Calculated properties

wurtzite AlN (space group P63mc), Zr on Al's site next to a vacancy of N; hybrid DFT (HSE06) (remark: Zr_Al–v_N(+4) may not be converged; at or just beyond a band edge in HSE06); transition level above valence band (+4/+3): -0.08 eV; transition level below conduction band (+4/+3): 5.68 eV
SrRuO3 (space group I4/mcm), dilute Cu solute; DFT (r2SCAN) (remark: it replaces Ru); heat of solution at saturation: -0.32 eV; change of volume: 1.6 Å³ per solute atom; solute moment: 0.4 μB
CaMn2Bi2 (space group P21/m), (001) surface, ending in Bi over Mn, from the bulk band edges; DFT (r2SCAN); ionization energy: 4.32 eV
thortveitite (scandium disilicate), (111) slab, terminated by O over ScO; DFT (r2SCAN); outer atoms move out from slab middle (O): -0.20 Å
monoclinic BiIn3Te6 (space group P21/m, No. 11); r2SCAN+rVV10 with HSE06 band edges; p type limit above valence band: -0.65 eV
Ni2Si (space group Pnma), dilute Cr solute; DFT (r2SCAN) (remark: it replaces Ni; with a chemical potential of -0.64 eV for the replaced atom); heat of solution from its element: 0.25 eV
LaHPo (space group P-6m2), Po vacancy; r2SCAN with HSE06 band edges (remark: further charges may be stable); unpaired electrons (charge +2): 0.00; unpaired electrons (charge +1): 1; unpaired electrons (charge 0): 0.00
monoclinic Cu2In2SeS3 (space group C2, No. 5), N dopant on a S site (N(S)), Wyckoff site 2b, x = 0, y = 0.21, z = 0.5, growth conditions minimizing the defect formation energy; r2SCAN with HSE06 band edges; formation energy with Fermi level in mid gap: 2.67 eV